{"formula": "ordered Ga0.125Al0.875Sb0.25As0.75", "sg": "Pmm2, no. 25", "xc": "r2SCAN", "hole effective mass (harmonic mean over directions) [m_0]": 0.240, "mixing energy relative to GaAl7As8 and GaAl7Sb8 in the Pmm2 structure [meV atom⁻¹]": 41.03}
{"formula": "ordered Cu2MgSi0.5Ge0.5Se2S2", "sg": "Amm2, no. 38", "xc": "PBEsol", "hole effective mass (harmonic mean over directions) [m_0]": 0.369, "mixing energy relative to Cu4Mg2SiGeS8 and Cu4Mg2SiGeSe8 in the Amm2 structure [meV atom⁻¹]": 5.525}
{"formula": "PtS6Sn2", "sg": "R-3, no. 148", "xc": "TASK", "hole effective mass (harmonic mean over directions) [m_0]": 1.089}
{"formula": "Ca3MgO2S2", "sg": "Cmmm, no. 65", "xc": "r2SCAN", "hole effective mass (harmonic mean over directions) [m_0]": 0.837, "shear modulus (VRH average) [GPa]": 52.44, "Young's modulus (Voigt–Reuss–Hill average) [GPa]": 127.8, "ν_H": 0.218, "longitudinal wave velocity of the polycrystalline aggregate [km/s]": 7.254, "polycrystalline transverse sound velocity [km/s]": 4.355}
{"formula": "AgF8GaNi2", "sg": "Cmmm, no. 65", "xc": "WC", "remark": "doubtful", "hole effective mass (harmonic mean over directions) [m_0]": 2.857}
{"formula": "As4BeMgPbSn", "sg": "I-4, no. 82", "xc": "HSE06", "hole effective mass (harmonic mean over directions) [m_0]": 0.153, "mixing energy relative to MgBeSn2As4 and MgBePb2As4 in the I-4 structure [meV atom⁻¹]": 5.738}
{"formula": "Mn2O6Ti", "sg": "P-31m, no. 162", "xc": "r2SCAN", "remark": "not the ground state", "hole effective mass (harmonic mean over directions) [m_0]": 1.282, "largest atomic spin magnetic moment [μB]": 2.580}
{"formula": "Ge3S4Se8Sn3", "case": "atomically thin sheet", "xc": "r2SCAN+D3(BJ)", "hole effective mass (harmonic mean over directions) [m_0]": 0.370}